With DFT-LDA, we obtain for MgAl in P2/m, monoclinic ([001] axis strained uniaxially by +0.5%) a volume of 19 Å3/atom.